Calculated properties

ωB97M-V//ωB97X-D3(BJ) predicts that the gas-phase formation of IrCl2F4 and HF from IrClF5 and HCl by protonolysis (remark: this method missed its lab check on activation energies; one step's saddle wasn't found in DFT; strong spin-orbit coupling is left out) has a transition-state enthalpy at 298 K relative to the separated reactants, quartet path, step 2 of 2 of 51.5 kJ/mol.

r²SCAN-D4//ωB97X-D3(BJ) predicts that the homogeneous gas reaction in which RuF5 and Al(C2H5)3 swap ligands to yield Ru(C2H5)F4 and Al(C2H5)2F (remark: not checked against measurements; DFT didn't confirm the whole path; spin-contaminated; part of the path wasn't followed, so the barrier may be higher) has a transition-state enthalpy at 298 K (relative to the separated reactants, quartet path) of -212.0 kJ/mol.

ωB97M-V//ωB97X-D3(BJ) gives the homogeneous gas reaction in which WBr5 and BCl3 swap ligands to yield WBr4Cl and BBrCl2 (remark: not checked against measurements; strong spin-orbit coupling is left out) an enthalpy of TS 2 of 2 at 298 K relative to the separated reactants, doublet surface of 14.7 kJ/mol.

ωB97M-V//ωB97X-D3(BJ) gives the homogeneous gas reaction in which MoO2Br2 and TiCl4 swap ligands to yield MoO2BrCl and TiBrCl3 (remark: not checked against measurements; a lower saddle may exist) an enthalpy of the singlet transition state for step 1 of 2 relative to the separated reactants at 298 K of 27.3 kJ/mol.